Q: What does HSE06 on r2SCAN+rVV10 geometries give for a SrTiO3/LaAlO3 superlattice (perovskite structure, (110) orientation) (2 and 2 cation planes in turn, stress-free) (remark: not checked against measurements)?
A: The excess energy over a mechanical mixture of 0.5 perovskite SrTiO3 and 0.5 perovskite LaAlO3 is 37.6 meV per formula unit.